First-principles data

| Crystal | Space group | System | Functional | Remark | Result | experimental value |
|---|---|---|---|---|---|---|
| GaAl₃O₆ | Cm | - | PBE+D3(BJ) | doubtful: it includes the strain energy of another functional's geometry | energy of mixing from Ga2O3 and Al2O3 in the C2/m structure 16.73 meV/atom | - |
| Ge₃Sn₃N₈ | C2 | - | r2SCAN | - | calculated widest gap near the Fermi level 1.016 eV; calculated gap between filled and empty levels 1.016 eV | - |
| orthorhombic MgSiN₂(100) surface | Pna2₁ | thickness t = 13.2 Å | PBEsol+D3 | - | ionization energy 4.68 eV | - |
| VTaN₂ | P6̄m2 | - | MACE-MPA-0 (machine-learned potential) | - | volume 9.9 Å³/atom | - |
| GaAlPSb | R3m | - | PBE | without LO-TO splitting | highest zone-center phonon frequency 362 cm-1 | - |
| Pb₈SSe₃Te₄ | C2/m | - | r2SCAN | doubtful: it includes the strain energy of another functional's geometry | formation energy -0.58 eV/atom | - |
| TiHf₃N₄ | Cmmm | - | PBE | - | lattice constant a 6.320 Å; lattice constant b 8.954 Å; lattice constant c 3.173 Å | - |
| AuAg | R-3m | (11-20) surface, 4.4 Å film | PBE | - | work function 4.77 eV | - |
| PbSn₂Ge₃Si₄ | Pm | - | PET-MAD-S 1.6 (machine-learned potential) | - | bulk modulus 60 GPa | - |
| rock-salt CsCl(001) surface | - | thickness t = 3.5 Å | rVV10 | - | ionization energy 5.71 eV | CsCl (Pm-3m): ionisation energy = 7.71 eV (photoelectric threshold) |
| TiHf₃S₈ | P2/m | - | SevenNet-0+D3(BJ) (machine-learned potential) | - | volume 20.6 Å³/atom | - |
| NbTaC₂(112̄0) surface | P6̄m2 | thickness t = 7.3 Å | RPBE | - | density of states within about 0.2 eV of the Fermi level 0.513 states/eV per atom | - |